DFT results

With r2SCAN+U, we obtain for monoclinic Fe₄O(PO₄)₂ [P2₁/c, #14] a density-of-states mass of conduction electrons of 0.55 m_0, a conduction-band effective DOS at 300 K of 1e+19 per cm³, a separation between the lowest conduction band and the next one of the same spin of 0.25 eV, an exchange splitting between the conduction band minima of the two spin channels of 0.05 eV, a mdh* of 11 m_0 and a valence band effective density of states Nv at 300 K of 9.2e+20 per cm³. Calculations on orthorhombic Sr(OH)I [Pnma, #62] with r2SCAN meta-GGA yield a density-of-states mass of conduction electrons of 0.32 m_0, a conduction-band effective DOS at 300 K of 4.6e+18 per cm³, an E_CB2 − E_CB1 of 0.36 eV, a hole effective mass mp* of 1.1 m_0, a mdh* of 3.0 m_0 and a valence band effective density of states Nv at 300 K of 1.3e+20 per cm³. Calculations on monoclinic GdAl₃(BO₃)₄ [C2, #5] with r2SCAN meta-GGA yield a density-of-states mass of conduction electrons of 28 m_0, a conduction-band effective DOS at 300 K of 3.7e+21 per cm³, a separation between the lowest conduction band and the next one of the same spin of 0.00 eV, an exchange splitting between the conduction band minima of the two spin channels of 1.29 eV, a hole effective mass mp* of 32 m_0 and a mdh* of 12 m_0. Calculations on rhombohedral RaRhF₆ [R3̄m, #166] with r2SCAN meta-GGA yield a density-of-states mass of conduction electrons of 8.3 m_0, a conduction-band effective DOS at 300 K of 6e+20 per cm³, a separation between the lowest conduction band and the next one of the same spin of 2.35 eV, an exchange splitting between the conduction band minima of the two spin channels of 2.16 eV, a hole effective mass mp* of 8.6 m_0 and a mdh* of 5.4 m_0. With r2SCAN+rVV10, we obtain for orthorhombic RbCeCdSe₃ [Cmcm, #63] a density-of-states mass of conduction electrons of 20 m_0, a conduction-band effective DOS at 300 K of 2.2e+21 per cm³, a separation between the lowest conduction band and the next one of the same spin of 0.02 eV, a mdh* of 21 m_0, a valence band effective density of states Nv at 300 K of 2.4e+21 per cm³ and a valence-band separation Ev1 − Ev2 within the VBM spin channel of 1.37 eV. Calculations on monoclinic AgCrO₄ [P2₁/c, #14] with r2SCAN meta-GGA yield a density-of-states mass of conduction electrons of 4.8 m_0, a conduction-band effective DOS at 300 K of 2.6e+20 per cm³, a separation between the lowest conduction band and the next one of the same spin of 0.22 eV, a hole effective mass mp* of 12 m_0, a mdh* of 10 m_0 and a valence band effective density of states Nv at 300 K of 8.1e+20 per cm³. With r2SCAN+U, we obtain for tetragonal NiNbO₄ [I4₁md, #109] a density-of-states mass of conduction electrons of 9.1 m_0, a conduction-band effective DOS at 300 K of 6.9e+20 per cm³, a separation between the lowest conduction band and the next one of the same spin of 0.00 eV, an exchange splitting between the conduction band minima of the two spin channels of 1.59 eV, a hole effective mass mp* of 2.1 m_0 and a mdh* of 1.6 m_0. Calculations on Eu2GdUO6 [Fm-3m] with r2SCAN+U yield a density-of-states mass of conduction electrons of 0.27 m_0, a conduction-band effective DOS at 300 K of 3.5e+18 per cm³, a separation between the lowest conduction band and the next one of the same spin of 0.53 eV, an exchange splitting between the conduction band minima of the two spin channels of 0.67 eV, a valence-band separation Ev1 − Ev2 within the VBM spin channel of 0.00 eV and an energy offset to the valence-band maximum of the other spin channel of 2.47 eV.